First-principles data

We ran r2SCAN meta-GGA on monoclinic AlB$_{5}$N$_{8}$Sc$_{2}$ [Cm, no. 8] (remark: doubtful: the cell and its end members may not have kept one structure) and found that its energy of mixing from Al3B5N8 and Sc3B5N8 in the Cm structure is 50.90 meV/atom.